Simulation summary

Formula & Space group & Case & Method & Density of states N(E) averaged over approximately E_F ± 0.4 eV [states/eV per atom] \\
\hline
La2Ag3CuSn4 & P-4m2 & neutral Ag-on-Sn antisite defect (site 2 of 3), calculated in a cell of 30 atoms & DFT-PBEsol & 0.401 \\